chalcopyrite CdGeP2 (I-42d) (I-4 order) was studied in DFT-PBEsol, where its lattice constant a equals 5.716 Å, its lattice constant c equals 10.84 Å, its density equals 4.632 g/cm³ and its mean distance to the nearest neighbour equals 2.386 Å. In experiments on CdGeP2 (chalcopyrite, I-42d), a = 5.741, c = 10.775 Å (298 K) and the density is 4.48 g/cm³.

Ti5WZn2 (I4/mmm) was studied in DFT-r2SCAN, where its lattice constant a equals 4.495 Å, its lattice constant c equals 12.64 Å, its density equals 7.201 g/cm³ and its mean distance to the nearest neighbour equals 2.744 Å.

rhombohedral KErO₂ (R3̄m) was studied in DFT-PBEsol (remark: doubtful: the cells may be in different spin or electronic states, so their differences needn't come from the stated change), where its lattice constant a equals 3.422 Å, its density equals 6.372 g/cm³, its mean distance to the nearest neighbour equals 2.399 Å, its shortest distance from K to its first shell of neighbours equals 2.760 Å and its longest distance from K to its first shell of neighbours equals 2.760 Å. Measurements on it find a = 3.43, c = 18.58 Å (α-NaFeO2 type, X-ray powder diffraction) and a density of 6.25 g/cm³ (α-NaFeO2 type, X-ray density).

cubic La₆In₂C (Fm3̄m) (at 3 GPa) was studied in DFT-r2SCAN, where its lattice constant a equals 10.10 Å, its density equals 6.928 g/cm³, its mean distance to the nearest neighbour equals 2.741 Å, its shortest distance from C to its first shell of neighbours equals 2.504 Å, its longest distance from C to its first shell of neighbours equals 2.504 Å and its change in volume equals -6.913 %.

Within DFT-r2SCAN, rhombohedral Lu₆TaO₁₂ (R3̄) is found to have a lattice constant a of 9.628 Å, a lattice constant c of 9.119 Å, a density of 9.682 g/cm³, a mean distance to the nearest neighbour of 2.099 Å, a shortest distance from Lu to its first shell of neighbours of 2.158 Å and a longest distance from Lu to its first shell of neighbours of 2.556 Å.

tetragonal Cs₃Ag₂Cl₃IBr (I4̄m2) was studied in DFT-HSE06, where its lattice constant a equals 5.365 Å, its lattice constant c equals 27.73 Å, its density equals 3.859 g/cm³ and its mean distance to the nearest neighbour equals 3.016 Å.

rhombohedral Y₆IrO₁₂ (R3̄) (+3% uniaxial strain along [0001]) was studied in DFT-r2SCAN, where its lattice constant a equals 9.686 Å, its lattice constant c equals 9.611 Å, its density equals 5.854 g/cm³, its mean distance to the nearest neighbour equals 2.103 Å, its shortest distance from O to its first shell of neighbours equals 1.961 Å and its longest distance from O to its first shell of neighbours equals 2.316 Å.

tetragonal Nd₂MnIr₄As₃ (P4̄m2) was studied in DFT-PBEsol, where its lattice constant a equals 4.136 Å, its lattice constant c equals 10.21 Å, its density equals 12.72 g/cm³ and its mean distance to the nearest neighbour equals 2.580 Å.

wurtzite ZnTe (P63mc) (+2% uniaxial strain along [11-20]) was studied in DFT-HSE06, where its lattice constant a equals 4.332 Å, its lattice constant c equals 7.105 Å, its density equals 5.477 g/cm³, its mean distance to the nearest neighbour equals 2.659 Å, its shortest distance from Te to its first shell of neighbours equals 2.659 Å and its longest distance from Te to its first shell of neighbours equals 2.675 Å. As measured, unstrained ZnTe (cubic, F-43m) has a density of 5.72 g/cm³ (298 K). As measured, unstrained ZnTe (hexagonal high-temperature form, P63mc) has a = 4.31, c = 7.09 Å (high-temperature form, above 430 C).

Within DFT-r2SCAN, orthorhombic TaW₂Al₆ (C222) is found to have a lattice constant a of 4.902 Å, a lattice constant b of 8.446 Å, a lattice constant c of 6.795 Å, a density of 8.388 g/cm³ and a mean distance to the nearest neighbour of 2.634 Å.

Within DFT-r2SCAN, monoclinic Mg₄NiPtS₈ (C2/m) (+1.6% uniaxial strain along [100]) is found to have a lattice constant a of 12.88 Å, a lattice constant b of 7.056 Å, a lattice constant c of 7.292 Å, a density of 3.702 g/cm³, a mean distance to the nearest neighbour of 2.376 Å and a shortest distance from S to its first shell of neighbours of 2.300 Å.

Within DFT-r2SCAN, tetragonal CuAgHgSnTe₄ (I4̄) is found to have a lattice constant a of 6.403 Å, a lattice constant c of 12.50 Å, a density of 6.486 g/cm³, a mean distance to the nearest neighbour of 2.662 Å, a shortest distance from Te to its first shell of neighbours of 2.569 Å and a longest distance from Te to its first shell of neighbours of 2.867 Å.